We ran PET-OMat-S (machine-learned potential) on Ga6N3P2As (space group P3m1, No. 156) (-1.2% equibiaxial strain in (0001)) and found that its mean atomic volume is 16 Å3/atom.

When ordered W0.5Mo0.5N (space group P3m1, No. 156) (+2% equibiaxial strain in (0001)) is calculated with PBE, the mean atomic volume is 10 Å3/atom.